{"compound": "Ti2RhSi2", "space_group": "C2/m", "method": "r²SCAN", "rhodium electric field gradient (Vzz) [×10²¹ V/m²]": 2.72, "quadrupole asymmetry parameter for rhodium": 0.83}